Calculated properties

| Crystal | Method | Remark | Exchange frequency per pathway with a surface atom at 25 °C [s⁻¹] | Exchange frequency per pathway with a surface atom at 100 °C [s⁻¹] | Exchange frequency per pathway with a surface atom at 250 °C [s⁻¹] | Exchange frequency per pathway with a surface atom at 400 °C [s⁻¹] |
|---|---|---|---|---|---|---|
| a single Co adatom on Ta(110) with Al in a quarter of its top layer | transition-state theory on r2SCAN+rVV10 | not checked against measurements; the added element's arrangement is assumed; the prefactor is assumed, and may be tenfold off | 9e-08 | 0.00087 | 30 | 9900 |
| a single W adatom on Cu(100) with Al in a quarter of its top layer | transition-state theory on PBEsol with r2SCAN+rVV10's prefactor | not checked against measurements; the adatom is metastable, as it's lower once it enters or rearranges the surface; probably depends on the cell's size; functionals disagree on its spin; the added element's arrangement is assumed; the prefactor is assumed, and may be tenfold off | 8.8e+06 | 1.1e+08 | 2e+09 | 9.7e+09 |
| Mo adatom (single) on Mo(110), top layer Mo_3Sb in composition | transition-state theory on PBEsol | not checked against measurements; the added element's arrangement is assumed; the prefactor is assumed, and may be tenfold off | 190000 | 7.6e+06 | 5.6e+08 | 6.5e+09 |
| single Mo adatom on Au-substituted Ru(0001) (Au in 1/4 of the top layer) | transition-state theory on r2SCAN+rVV10 | not checked against measurements; the slab's magnetism may be an artefact; the added element's arrangement is assumed; the prefactor is assumed, and may be tenfold off | 2.1e-24 | 4.4e-17 | 9.5e-09 | 0.00040 |